First-principles data

- ZnTeMoO$_6$, sheet, fixed CdTeMoO$_6$ cell: GGA-PBEsol conduction band minimum below the vacuum level 4.79 eV
- As$_4$Se$_3$S$_3$, sheet: GGA-PBE (remark: doubtful) conduction band minimum below the vacuum level 3.66 eV
- ZrSSe, sheet: GGA-PBEsol (remark: doubtful) conduction band minimum below the vacuum level 5.25 eV
- Hf$_3$S$_4$Se$_2$, sheet: PBE0@PBE conduction band minimum below the vacuum level 4.37 eV